* tetragonal P42/nmc HfO2 with Sc and V substituting 3.12% and 3.12% of the cations, respectively, cell and ions relaxed to zero stress, single Hf30ScVO64 SQS cell: r2SCAN+rVV10 volume per cation site 32.99 Å³
* Li-Ga co-doped wurtzite ZnO with 16.7% Li and 16.7% Ga on the cation sites, cell and ions relaxed to zero stress, single Zn32Li8Ga8O48 SQS cell: r2SCAN+rVV10 volume per cation site 22.77 Å³, c/a ratio 1.601, mean internal parameter u 0.3808
* Mg-doped antipolar orthorhombic Pbca HfO2 with 6.25% Mg on the cation sites and 3.12% charge-compensating O vacancies on the O sites, epitaxial constraint: polar phase (111), biaxial strain 0%, orientation of lowest energy for this phase, 1 SQS, Hf30Mg2O62: r2SCAN+rVV10 volume per cation site 33.03 Å³, mean in-plane stress (positive if tensile) 2.2 GPa
* layered hexagonal (held flat) ZnO with In on 8.33% of the cation sites and compensating vacancies on 4.17% of the cation sites, stress-free, one quasi-random Zn42In4O48 cell: r2SCAN+rVV10 volume per cation site 22.91 Å³, c/a ratio 1.303